First-principles data

Task: estimate the band alignment (HSE06, as a correction to r2SCAN+rVV10) result for a GeSi₂O₆(011) slab (Pbcn, no. 60) (against: GaAs) (remark: about 0.8 eV more on a face of like energy).
Answer: HSE06 CBO vs. GaAs at the lowest-energy facet 1.03 eV and lowest carrier injection barrier from GaAs calculated with the HSE06 hybrid functional 1.03 eV